Q: What does r²SCAN on r²SCAN+rVV10 geometries give for a surface Hf atom (bonded to 4 O and 2 F; 1.1 Å below the surface's top heavy atom; one of 4 alike) of fluorinated monoclinic HfO₂(001) with 7.6 × 10¹⁴ bridging F atoms/cm² (remark: one of several forms of this termination; the surface is metastable, as it has a lower form)?
A: The Bader effective charge of hafnium in the ground state is 2.64 e and the Hf Bader charge (core-hole state, incl. hole charge) is 2.81 e.